amorphous SiO2 with 4.1 OH per nm², reaction O-H* + SiH3(NsBu2) → O-SiH3* + HNsBu2 (first ligand exchange; NsBu2 = di-sec-butylamido), 1.45 nm² cell / r²SCAN+rVV10 (remark: this method missed its lab check on barriers; one patch of a glass that a learned potential made) / activation barrier (from an intermediate): 0.11 eV / transition-state energy (relative to the separated reactants): -1.02 eV / reverse barrier (from the adsorbed products): 0.37 eV / overall barrier (largest rise from any state to a later one, desorption included): 0.68 eV